Task: estimate the vdW-DF-cx result for LaScCu2O2Te2 (P4mm) (remark: doubtful: it includes the strain energy of another functional's geometry).
Answer: heat of formation -1.82 eV atom⁻¹

Q: What does TM give for Ti2S2SeTe (P3m1) (remark: doubtful: it includes the strain energy of another functional's geometry)?
A: The heat of formation is -1.20 eV atom⁻¹.

Q: What does OFR2 give for Nb6AlSn (Pm-3)?
A: The heat of formation is -0.20 eV atom⁻¹.

Task: estimate the r2SCAN+SOC result for Ca2AuZn3 (R-3m).
Answer: heat of formation -0.44 eV atom⁻¹

Q: What does r2SCAN give for GaBAsSb (Cc)?
A: The heat of formation is -0.01 eV atom⁻¹.

Task: estimate the r2SCAN result for AlBNP (Pmm2).
Answer: heat of formation -0.40 eV atom⁻¹

Q: What does PBEsol+D3(BJ) give for K2NaLiZn2O4 (Cm) (remark: doubtful: it includes the strain energy of another functional's geometry)?
A: The heat of formation is -1.49 eV atom⁻¹.

Task: estimate the LDA result for Cs2Na2OI2 (I4/mmm) (remark: doubtful: it includes the strain energy of another functional's geometry).
Answer: heat of formation -1.54 eV atom⁻¹

Task: estimate the PBEsol result for Nb2Mo (I4/mmm).
Answer: heat of formation -0.10 eV atom⁻¹

Task: estimate the PBEsol result for Ag5Cu3 (P4/mmm).
Answer: heat of formation 0.08 eV atom⁻¹

Q: What does PBEsol give for CuSnBi (F-43m)?
A: The heat of formation is 0.06 eV atom⁻¹.

Q: What does BEEF-vdW give for Mg2RhIn3 (R-3m)?
A: The heat of formation is -0.08 eV atom⁻¹.

Q: What does PBEsol give for AgAlS2 (P3m1)?
A: The heat of formation is -0.74 eV atom⁻¹.

Task: estimate the MACE-MPA-0 (machine-learned potential) result for BeMg3Te4 (I-42m).
Answer: heat of formation -0.75 eV atom⁻¹

Task: estimate the PET-OMat-S (machine-learned potential) result for TiIr2Ga (P4/mmm).
Answer: heat of formation -0.69 eV atom⁻¹

Q: What does r2SCAN give for CaRhNiPb2 (I-4m2)?
A: The heat of formation is -0.18 eV atom⁻¹.

Task: estimate the optB86b-vdW result for Sb2S2Te (R-3m).
Answer: heat of formation -0.23 eV atom⁻¹

Task: estimate the LDA result for Cd3Sn3S4Se2 (P3m1).
Answer: heat of formation -0.52 eV atom⁻¹

Q: What does PBEsol give for Y2ZnGe3 (P-6m2)?
A: The heat of formation is -0.67 eV atom⁻¹.

Q: What does r2SCAN give for HfSn3S5Se3 (R3m)?
A: The heat of formation is -0.73 eV atom⁻¹.

Q: What does HSE06 give for MgSc2HfO6 (R-3)?
A: The heat of formation is -3.42 eV atom⁻¹.

Q: What does r2SCAN+D3(BJ) give for O1-NiO2 (P-3m1)?
A: The heat of formation is -0.89 eV atom⁻¹.

Task: estimate the LDA result for MgCd2O3 (Cc) (remark: doubtful: it includes the strain energy of another functional's geometry).
Answer: heat of formation -1.62 eV atom⁻¹

Q: What does PET-OMAD-S (machine-learned potential) give for WV3C4 (P-6m2)?
A: The heat of formation is -0.27 eV atom⁻¹.